Simulation summary

- Cs2KMoBr4Cl2 [I4/mmm]: LDA (remark: doubtful) hole mass (harmonic mean over directions) 2.696 m_e
- Sn$_2$Pt$_2$SSe$_7$ [Cm, monoclinic]: r²SCAN+rVV10 hole mass (harmonic mean over directions) 0.412 m_e
- Ca$_2$Al$_2$SiGeO$_8$F$_2$ [C2, monoclinic]: optB86b-vdW hole mass (harmonic mean over directions) 2.594 m_e
- SbSeCl [C2/m, monoclinic], two-dimensional crystal, 2L: rVV10 hole mass (harmonic mean over directions) 0.764 m_e
- Sn$_6$B$_3$O$_9$BrCl$_2$ [R3, rhombohedral]: HSE06 hole mass (harmonic mean over directions) 0.991 m_e, energy of mixing from Sn2BO3Br and Sn2BO3Cl in the P321 structure 1.520 meV/atom
- GaAl$_2$AsSb$_2$ [Cm, monoclinic]: WC hole mass (harmonic mean over directions) 0.140 m_e
- Y$_2$Lu$_2$S$_3$O$_4$ [Amm2, orthorhombic]: PBEsol hole mass (harmonic mean over directions) 0.847 m_e, energy of mixing from Y4S3O4 and Lu4S3O4 in the Amm2 structure -1.780 meV/atom
- Sn$_2$InSbTe$_5$ [P2$_1$, monoclinic], two-dimensional crystal, 2L: HSE06 (remark: doubtful: differences from other cells or methods may come from unequal k-meshes, smearings or other settings) hole mass (harmonic mean over directions) 0.264 m_e
- KNaSr$_2$Br$_6$ [R3, rhombohedral]: mTASK (remark: doubtful) hole mass (harmonic mean over directions) 1.696 m_e
- BSi$_2$P [I-42d, tetragonal]: r²SCAN+D4 hole mass (harmonic mean over directions) 0.285 m_e
- Hg$_2$AlGa$_3$Se$_4$Te$_4$ [C2, monoclinic]: GAM hole mass (harmonic mean over directions) 0.252 m_e
- CsH$_2$PO$_4$ [Fdd2, orthorhombic]: r2SCAN (remark: doubtful) hole mass (harmonic mean over directions) 5.093 m_e
- In5GaSe3S3 [Cm], sheet, 1 layer: r²SCAN+D3(BJ) (remark: doubtful) hole mass (harmonic mean over directions) 3.073 m_e
- Cd$_2$Ge$_2$As$_3$P [C2, monoclinic]: r2SCAN hole mass (harmonic mean over directions) 0.069 m_e, median energy of the optical transitions 3.380 eV, energy of mixing from CdGeP2 and CdGeAs2 in the I-42d structure 2.655 meV/atom
- CsRbSr$_2$Cl$_6$ [Cmmm, orthorhombic]: mBEEF (remark: doubtful) hole mass (harmonic mean over directions) 2.024 m_e
- Sn$_2$Ge$_3$SeTe$_4$ [R3m, rhombohedral]: r²SCAN+rVV10 hole mass (harmonic mean over directions) 0.393 m_e
- Ta$_2$NbSbO$_{10}$ [Pm, monoclinic]: LAK (remark: doubtful) hole mass (harmonic mean over directions) 4.862 m_e
- GaAl$_3$AsPSb$_2$ [Cm, monoclinic]: MS2 hole mass (harmonic mean over directions) 0.211 m_e
- Sr2P2O7 [C2/m]: AM05 hole mass (harmonic mean over directions) 2.598 m_e
- FrCuO [Cmcm, orthorhombic]: MS0 hole mass (harmonic mean over directions) 0.840 m_e
- beta-Zn$_3$As$_2$O$_6$: r2SCAN (remark: doubtful) hole mass (harmonic mean over directions) 3.620 m_e
- Cs$_4$Na$_4$Tl$_4$Bi$_3$Sb [R3m, rhombohedral]: PBEsol (remark: doubtful: the gap is so narrow that the bands may be inverted) hole mass (harmonic mean over directions) 0.341 m_e
- Hf$_2$TiSnS$_8$ [C2/m, monoclinic], two-dimensional crystal, 1 ML: optB88-vdW hole mass (harmonic mean over directions) 0.355 m_e
- K$_3$RbCu$_2$Au$_2$Cl$_4$Br$_8$ [P-4m2, tetragonal]: r2SCAN hole mass (harmonic mean over directions) 0.242 m_e
- Sr2Zr3O8 [C2/m]: LDA hole mass (harmonic mean over directions) 2.148 m_e
- Mg$_2$Al$_3$GaGe$_2$N$_8$ [Cm, monoclinic]: r2SCAN (remark: doubtful) hole mass (harmonic mean over directions) 0.937 m_e
- SnZnTe$_2$ [P6$_3$mc, hexagonal]: r2SCAN hole mass (harmonic mean over directions) 0.283 m_e
- Zn$_4$SiGe$_3$O$_{12}$ [P-1, triclinic]: r2SCAN hole mass (harmonic mean over directions) 2.749 m_e, energy of mixing from ZnGeO3 and ZnSiO3 in the Pnma structure 5.358 meV/atom
- Ba$_2$Sr$_4$N$_3$H$_3$ [C2/m, monoclinic]: r2SCAN (remark: doubtful) hole mass (harmonic mean over directions) 1.905 m_e
- Hg2Zn2S3Se [Cm]: WC hole mass (harmonic mean over directions) 0.173 m_e
- LiNbRhIn [F-43m]: HSE06 (remark: doubtful) hole mass (harmonic mean over directions) 0.318 m_e
- LiAlSiGeO$_6$ [P2, monoclinic]: LDA hole mass (harmonic mean over directions) 2.363 m_e